{"formula": "westerveldite (FeAs)", "xc": "SCAN", "net magnetic moment [μB per atom]": 0.0}
{"formula": "ZrVN2", "sg": "P-3m1", "xc": "PBE", "net magnetic moment [μB per atom]": 0.2}
{"formula": "Mn2CoNi", "sg": "Pmmm", "case": "at 12 GPa", "xc": "PBEsol", "net magnetic moment [μB per atom]": 0.0}
{"formula": "CoAgCuPd", "sg": "P3m1, no. 156", "xc": "PBE", "net magnetic moment [μB per atom]": 0.5}
{"formula": "La₄Fe₇Si₆", "sg": "Im3̄m, no. 229", "xc": "PBE", "net magnetic moment [μB per atom]": 0.2}
{"formula": "BaLaFe₂O₆", "sg": "Fm3̄m, no. 225", "case": "magnetic moments reversed on every other (111) plane", "xc": "RPBE", "net magnetic moment [μB per atom]": 0.0}
{"formula": "V₂InO₄", "sg": "Fd3̄m, no. 227", "case": "with the lattice vectors of V₂AlO₄", "xc": "LDA", "net magnetic moment [μB per atom]": 0.3}
{"formula": "MnFe₃Ni₁₂", "sg": "P4/mmm, no. 123", "xc": "PBE", "net magnetic moment [μB per atom]": 1.2}